With HSE, we obtain for Cd2SbBF4 (P2_12_12_1, No. 19) a calculated minimum direct energy gap of 2.75 eV.

With r²SCAN+rVV10, we obtain for LiTlRe2O8 (P-3) a density ρ of 6.27 g/cm^3, an energy relative to the most stable decomposition products of 18 meV per atom and an E_coh per atom of 5.37 eV atom⁻¹.

Calculations on CoNiCuAl3 (P2/m, No. 10) with GGA-PBE yield an E_f of -0.36 eV atom⁻¹.

Calculations on Tl2Ba3I8 (P1, No. 1) with r²SCAN+rVV10 yield a density ρ of 5.44 g/cm^3, an energy relative to the most stable decomposition products of 32 meV per atom and an E_coh per atom of 3.41 eV atom⁻¹.